Crystal, Space group, Case, expt., Functional, Remark, Result
Ti10Ge5Si, Amm2, -, -, PET-OMAD-S (machine-learned potential), -, lowest optical phonon at the zone centre (negative if imaginary) 84.85 cm⁻¹
niobium diselenide, -, "two-dimensional (2D) nanosheet, +1% biaxial strain in its plane", -, PBEsol, -, lowest optical phonon at the zone centre (negative if imaginary) 127.5 cm⁻¹
4H-ZnS, P63mc, -, ZnS (phase not stated): electronic permittivity 5.1 (from n squared), PBEsol, -, lowest optical phonon at the zone centre (negative if imaginary) 55.41 cm⁻¹; mean electronic relative permittivity 6.062
B2Al2Sb3As, R3m, -, -, PBE, -, lowest optical phonon at the zone centre (negative if imaginary) 41.54 cm⁻¹
germanium selenide, -, "two-dimensional (2D) nanosheet, +3% biaxial strain in its plane", -, PBEsol, -, lowest optical phonon at the zone centre (negative if imaginary) 70.03 cm⁻¹
cubic mercury telluride, "F-43m, #216", +1.6% uniaxial strain along [001], -, PBEsol, -, lowest optical phonon at the zone centre (negative if imaginary) 108.0 cm⁻¹
TiPbO2Se, "P4/mmm, #123", -, -, LDA, -, lowest optical phonon at the zone centre (negative if imaginary) -300.7 cm⁻¹
ordered AlP0.5Sb0.5, "P-4m2, #115", +2.4% uniaxial strain along [100], -, PBE, -, lowest optical phonon at the zone centre (negative if imaginary) 99.79 cm⁻¹
indium suboxide, "Pn-3m, #224", -, -, PET-MAD-S 1.6 (machine-learned potential), -, lowest optical phonon at the zone centre (negative if imaginary) -80.35 cm⁻¹
ScAlYLaO6, "R3, #146", -, -, MACE-MPA-0 (machine-learned potential), -, lowest optical phonon at the zone centre (negative if imaginary) 115.2 cm⁻¹
ordered ZnS0.5Se0.5, "Pmn21, #31", -, -, PET-MAD-S 1.6 (machine-learned potential), -, lowest optical phonon at the zone centre (negative if imaginary) 68.36 cm⁻¹
MgZrO3, Amm2, -, -, rigid-ion Morse (force field), doubtful: it relaxed to a cell whose proportions differ from the given one's by over 8%, lowest optical phonon at the zone centre (negative if imaginary) -169.5 cm⁻¹
ordered Hg0.5Zn0.5S, "P3m1, #156", -0.5% biaxial strain in the (10-10) plane, -, PET-OMAD-S+D3(BJ) (machine-learned potential), -, lowest optical phonon at the zone centre (negative if imaginary) 34.40 cm⁻¹
Al2AsP, R-3m, -, -, MACE-MPA-0 (machine-learned potential), -, lowest optical phonon at the zone centre (negative if imaginary) 113.8 cm⁻¹
barium aluminum tantalate, "Fm-3m, #225", -, -, MACE-MPA-0 (machine-learned potential), -, lowest optical phonon at the zone centre (negative if imaginary) 132.9 cm⁻¹
TiCoCuPt, P4mm, -, -, PET-OMat-S (machine-learned potential), -, lowest optical phonon at the zone centre (negative if imaginary) 121.9 cm⁻¹